formula & case & method & remark & result \\
\hline
amorphous indium zinc oxide with an atomic In:Zn ratio of 1:1 & In atom (bonded to 6 O at 2.10 to 2.27 Å), quenched, defect-free, sample ID 5 & r²SCAN with semicore states & such values missed their lab check, which had only other elements; a learned potential made the glass & quadrupole coupling C_Q of ¹¹⁵In -121 MHz \\
amorphous In-Ga-Zn-O (In:Ga:Zn = 10:1:1) & In atom (bonded to 6 O; 3.30 Å from the defect) at interstitial H (charge -1; as H on metal; nearest metals Ga at 1.6 Å, In at 2.9 Å, In at 3.1 Å, Zn at 3.2 Å and In at 3.3 Å) & DFT (r2SCAN) & such values missed their lab check, which had only other elements; a learned potential made the glass; the structure isn't a minimum in HSE06; usually not the lowest form at this charge & quadrupole coupling C_Q of ¹¹⁵In -218 MHz; field-gradient asymmetry η 0.12 \\
amorphous In-Ga-Zn-O (In:Ga:Zn = 5:1:6) & In atom (bonded to 6 O; 3.24 Å from the defect) at interstitial H (charge -1; as a hydroxyl; nearest metals Zn at 2.3 Å, In at 2.5 Å, Ga at 2.8 Å, In at 3.0 Å and Zn at 3.2 Å) & LAK on r²SCAN geometries & such values missed their lab check, which had only other elements; a learned potential made the glass; it may ionize in a larger cell; metals trap two of the electrons, and in HSE06 such forms are almost never as stable as charge +1; includes a lasting rearrangement of the glass; the sign means little, as η is near 1 & quadrupole coupling C_Q of ¹¹⁵In -113 MHz \\
amorphous In-Ga-Zn-O (In:Ga:Zn = 3:2:1) & In atom (bonded to 6 O at 2.10 to 2.37 Å), quenched, defect-free, sample ID 3 & r²SCAN with semicore states & such values missed their lab check, which had only other elements; a learned potential made the glass & quadrupole coupling C_Q of ¹¹⁵In 166 MHz \\
amorphous In-Ga-Zn-O (In:Ga:Zn = 2:3:1) & In atom (bonded to 5 O; to 6 O without the defect; 2.55 Å from the defect) at an O vacancy holding two H (charge +2; as one H on metal and a hydroxyl; the missing O was bonded to 2 In and 1 Ga; nearest metals Ga at 1.8 Å, In at 2.1 Å, In at 2.5 Å, Ga at 2.9 Å and Zn at 3.1 Å) & DFT (r2SCAN) & such values missed their lab check, which had only other elements; a learned potential made the glass & quadrupole coupling C_Q of ¹¹⁵In 252 MHz; field-gradient asymmetry η 0.53 \\
amorphous indium zinc oxide with an atomic In:Zn ratio of 1:3 & In atom (bonded to 5 O at 2.10 to 2.24 Å), quenched, defect-free, sample ID 6 & r²SCAN with semicore states & such values missed their lab check, which had only other elements; a learned potential made the glass & quadrupole coupling C_Q of ¹¹⁵In 96 MHz \\
amorphous indium zinc oxide with an atomic In:Zn ratio of 2:1 & In atom (bonded to 6 O at 2.12 to 2.30 Å) (the higher in coupling of 2 such), quenched, defect-free, sample ID 8 & LAK on r²SCAN geometries & such values missed their lab check, which had only other elements; a learned potential made the glass & quadrupole coupling C_Q of ¹¹⁵In 188 MHz \\
amorphous In-Ga-Zn-O (In:Ga:Zn = 1:2:1) & In atom (bonded to 5 O and 1 H; to 5 O without the defect; 2.08 Å from the defect) at interstitial H (charge -1; as H on metal; nearest metals Ga at 1.6 Å, In at 2.1 Å, Zn at 2.9 Å, Zn at 3.4 Å and Zn at 3.4 Å) & DFT (r2SCAN) & such values missed their lab check, which had only other elements; a learned potential made the glass; usually not the lowest form at this charge; includes a lasting rearrangement of the glass & quadrupole coupling C_Q of ¹¹⁵In -315 MHz; field-gradient asymmetry η 0.06 \\
amorphous In-Ga-Zn oxide (In:Ga:Zn = 3:1:1) & In atom (bonded to 6 O; 2.63 Å from the defect) at an O vacancy holding two H (charge +2; as one H on metal and a hydroxyl; the missing O was bonded to 1 In and 2 Ga; nearest metals Ga at 1.9 Å, Ga at 2.2 Å, In at 2.8 Å, In at 3.4 Å and In at 3.5 Å) & DFT (r2SCAN) & such values missed their lab check, which had only other elements; a learned potential made the glass & quadrupole coupling C_Q of ¹¹⁵In -235 MHz; field-gradient asymmetry η 0.43 \\
amorphous In-Ga-Zn-O (In:Ga:Zn = 4:1:1) & In atom (with a share of the trapped electrons; neighbours O at 2.17, 2.18, 2.20 and 2.26 Å; H at 2.12 Å; nearest metal In at 2.69 Å; 1.79 Å from the defect) at an O vacancy holding one H (charge -1; as H on metal; the missing O was bonded to 4 In; nearest metals In at 1.8 Å, In at 2.1 Å, In at 2.5 Å, In at 2.5 Å and Ga at 3.4 Å) & LAK on r²SCAN geometries & such values missed their lab check, which had only other elements; a learned potential made the glass; it may ionize in a larger cell; metals trap two of the electrons, and in HSE06 such forms are almost never as stable as charge +1 & quadrupole coupling C_Q of ¹¹⁵In -200 MHz; field-gradient asymmetry η 0.15 \\
amorphous indium zinc oxide with an atomic In:Zn ratio of 1:2 & In atom (bonded to 5 O and 1 H; to 5 O without the defect; 1.92 Å from the defect) at interstitial H (charge -1; as H on metal; nearest metals Zn at 1.9 Å, In at 1.9 Å, Zn at 1.9 Å, Zn at 3.2 Å and Zn at 3.2 Å) & DFT (r2SCAN) & such values missed their lab check, which had only other elements; a learned potential made the glass; usually not the lowest form at this charge; includes a lasting rearrangement of the glass & quadrupole coupling C_Q of ¹¹⁵In 283 MHz; field-gradient asymmetry η 0.42 \\
InGaZnO$_4$ (amorphous, low density, 4.75 g/cm³) & In atom (bonded to 5 O; 3.94 Å from the defect) at an O vacancy holding one H (charge -1; as H on metal; the missing O was bonded to 2 In, 1 Ga and 1 Zn; nearest metals In at 1.7 Å, Ga at 2.0 Å, In at 2.4 Å, Zn at 2.7 Å and Zn at 3.4 Å) & DFT (r2SCAN) & such values missed their lab check, which had only other elements; a learned potential made the glass; it may ionize in a larger cell; metals trap two of the electrons, and in HSE06 such forms are almost never as stable as charge +1 & quadrupole coupling C_Q of ¹¹⁵In -200 MHz; field-gradient asymmetry η 0.13 \\